Formula & Functional & Remark & Result \\
\hline
Ti_S defect in a free-standing 2H-WS$_2$ monolayer & rev-vdW-DF2 & a lower bound, as the guest's own compounds aren't counted; not checked against measurements & E^f[D^0] at the W-rich limit, with hcp Ti as the Ti reservoir 1.88 eV; E^f[D^0] at the S-rich limit, with hcp Ti as the Ti reservoir 3.13 eV \\
free-standing monolayer 2H-MoS$_2$ with Cl replacing S next to a vacancy of S in the opposite S plane & r2SCAN+rVV10 & a lower bound, as the guest's own compounds aren't counted; not checked against measurements & neutral-state formation energy, Mo-rich, relative to Cl$_2$ gas for Cl 0.59 eV; neutral-state formation energy, S-rich, relative to Cl$_2$ gas for Cl 3.37 eV \\
C on Se's site in free-standing monolayer WSe2 (2H) under 2% biaxial tension & r2SCAN+rVV10 & not checked against measurements & formation energy when neutral (from graphite and solid Se) 3.19 eV \\
Ni_ad on free-standing ML 2H-MoSe$_2$ & hybrid DFT (HSE06) & a hybrid suits the metal reservoir poorly; not checked against measurements & zero-charge defect formation energy, bulk fcc nickel reservoir 1.83 eV \\